First-principles data

YCu2Sn2 [P4/nmm], r2SCAN structure
functional: r2SCAN + Boltzmann transport with a constant mean free path
remark: this method missed its lab check; the bands' parts of the mean Hall coefficient nearly cancel, so unequal scattering could change even its sign
ordinary low-field Hall coefficient R_H for B ∥ a at 295 K (negative for electrons): 1.59 ×10⁻¹⁰ m³/C
weak-field ordinary Hall constant at 295 K for a c-axis field (positive if hole-like): 2.75 ×10⁻¹⁰ m³/C
ordinary Hall effect (OHE) coefficient averaged over orientations at 295 K (weak field, negative for electrons): 1.98 ×10⁻¹⁰ m³/C

W2As3 [C2/m], r2SCAN structure, axes b < c < a
functional: r2SCAN + spin-orbit coupling + Boltzmann transport with a constant mean free path
remark: the same calculation in r2SCAN missed its lab check; a component's sign depends on the scattering that is assumed
ordinary Hall effect (OHE) coefficient averaged over orientations at 295 K (weak field, negative for electrons): -0.933 ×10⁻¹⁰ m³/C

Pt2LaB [P6222], r2SCAN structure
functional: HSE06 + Boltzmann transport with a constant mean free path
remark: the same calculation in r2SCAN missed its lab check; a component's sign depends on the scattering that is assumed
ordinary low-field Hall coefficient R_H for B ∥ a at 295 K (negative for electrons): 0.143 ×10⁻¹⁰ m³/C
weak-field ordinary Hall constant at 295 K for a c-axis field (positive if hole-like): -21.4 ×10⁻¹⁰ m³/C
ordinary Hall effect (OHE) coefficient averaged over orientations at 295 K (weak field, negative for electrons): -7.04 ×10⁻¹⁰ m³/C

Y2Pd2In [P4/mbm], r2SCAN structure
functional: r2SCAN + Boltzmann transport with a constant relaxation time
remark: this method missed its lab check on Hall coefficients for a constant mean free path; a component's sign depends on the scattering that is assumed
ordinary low-field Hall coefficient R_H for B ∥ a at 295 K (negative for electrons): -0.348 ×10⁻¹⁰ m³/C
weak-field ordinary Hall constant at 295 K for a c-axis field (positive if hole-like): -5.04 ×10⁻¹⁰ m³/C
ordinary Hall effect (OHE) coefficient averaged over orientations at 295 K (weak field, negative for electrons): -1.91 ×10⁻¹⁰ m³/C